DFT results

[r2SCAN on r2SCAN+rVV10 geometries] hydroxylated m-HfO₂(1̄11) with terminal and bridging OH coverages of 2.3 and 2.3 nm⁻², surface O atom (bonded to O and 3 Hf; 1.3 Å below the adsorbate-free surface's top heavy atom) beside reacted XeF2 (split into Xe (on Hf) and 2 × F (on Hf)), adsorbed at an areal density of 0.76/nm² (remark: other products may be lower): Bader atomic charge q(O) in the electronic ground state = -0.71 e
[r2SCAN on r2SCAN+rVV10 geometries] α-cristobalite SiO₂(101) slab with single (Q3) silanols at a coverage of 4.9 nm⁻², surface O atom (bonded to Si, and to Si of the adsorbate; 0.3 Å below the adsorbate-free surface's top heavy atom) beside the adsorbed product of the step O-Si(nPr)(OMe)2* + H → O-Si(OMe)2* + C3H8 (earlier: Si(nPr)(OMe)3 binds at O-H and loses OMe as MeOH), adsorbed at an areal density of 0.61/nm² (remark: the product may have lower forms): Bader atomic charge q(O) in the electronic ground state = -1.63 e, q_Bader(O) with the core hole (hole charge included) = -0.93 e
[r2SCAN on r2SCAN+rVV10 geometries] (0001)-oriented α-Al₂O₃ with its surface hydroxylated to 15.3 bridging OH per nm², surface O atom (bonded to 2 Al, and to Ga of the adsorbate; accepting an H bond from O; level with the adsorbate-free surface's top heavy atom) beside the adsorbed product of the step O-H* + GaMe3 → O-GaMe2* + CH4, adsorbed at an areal density of 0.73/nm² (remark: the product may have lower forms): Bader atomic charge q(O) in the electronic ground state = -1.50 e, q_Bader(O) with the core hole (hole charge included) = -0.88 e